Calculations on PbCd3Te4 (space group Cm, #8) with PBEsol (remark: without LO-TO splitting) yield a highest phonon wavenumber at q = 0 (without LO–TO splitting) of 157 cm-1. With r2SCAN, we obtain for Li4OBr2 (space group I4/mmm, #139) (uniaxial ε_[110] = +2.25%, ε⊥ = 0) (remark: without LO-TO splitting) a highest phonon wavenumber at q = 0 (without LO–TO splitting) of 529 cm-1. Calculations on β-tin (+1% equibiaxial strain in (110)) with PBEsol (remark: without LO-TO splitting) yield a highest phonon wavenumber at q = 0 (without LO–TO splitting) of 130 cm-1. Measurements on unstrained Sn (β-Sn, I41/amd) find a highest zone-centre phonon of 132.5 cm⁻¹ (Γ5 mode, neutron scattering). Calculations on Nb2FeNiSn2 (space group I-42d) with PET-OMat-S (machine-learned potential) (remark: without LO-TO splitting) yield a highest phonon wavenumber at q = 0 (without LO–TO splitting) of 276 cm-1.